Computed values

- MgHfZrO5 in Amm2: GGA-PBE computed band gap 4.57 eV
- Ru8Ge2BP in I4mm: GGA-PBEsol (remark: doubtful: the cell and its end members may not have kept one structure) energy of mixing from Ru4GeP and Ru4GeB in the P4mm structure 6.677 meV/atom
- TaW2N3 in P-6m2, neutral H interstitial, 24-atom cell: GGA-PBE largest shift of a host atom 0.061 Å
- MoSi2-type Al$_2$Fe (110) in #139, 6.3 Å slab: GGA-PBEsol (remark: doubtful) mean distance to the nearest neighbour 2.449 Å, distance between the film's outermost nuclei 4.317 Å, shortest distance between two atoms 2.411 Å
- Ag-Cu-Sn compound AgCuSn in #139, (100) slab, 4.1 Å slab: GGA-PBEsol density of states within about 0.2 eV of the Fermi level 0.518 states/eV per atom
- vacancy-ordered double perovskite dicesium tin hexaiodide (111), 6.7 Å slab: GGA-PBE electron affinity 5.17 eV
- NiAg2Cu3 in C2/m, (100) surface, 4.0 Å film: r²SCAN (remark: doubtful: it includes the strain energy of another functional's geometry) surface energy 1.35 J/m2
- TaHfCN in #160, neutral H at an interstitial site, 28 atoms per supercell, pure elements as reference: DFT-LDA formation energy 1.54 eV
- La-Au compound LaAu in #63, (010) slab, 5.7 Å slab: GGA-PBE work function 1.75 eV
- body-centered cubic elemental tantalum (001), 4.9 Å slab: GGA-PBEsol density of states within about 0.2 eV of the Fermi level 0.761 states/eV per atom
- copper chromium disulfide (11-20) in #160, 5.2 Å slab: SCAN work function 5.27 eV
- aluminium monoselenide in #12, sheet, 3-layer slab: rev-vdW-DF2 computed band gap 1.38 eV
- ordered AlAs$_{0.875}$Sb$_{0.125}$ in #6, neutral H at an interstitial site, supercell of 32 atoms: HSE06+D3(BJ) (remark: doubtful) net spin moment of the cell 0.000 μB, largest spin moment on one atom 0.000 μB
- selenium monosulfide in #5: GGA-PBEsol lattice constant a 11.95 Å
- ordered Hf$_{0.5}$Zr$_{0.5}$S$_{0.5}$Se$_{1.5}$ in #6: PBE+D3(BJ) (remark: doubtful: the gap is so narrow that the bands may be inverted) electron effective mass 0.43 m_e
- wurtzite AlN in P63mc, (10-10) surface, 13.5 Å film: PBEsol+D3(BJ) (remark: doubtful: it includes the strain energy of another functional's geometry) surface energy 2.73 J/m2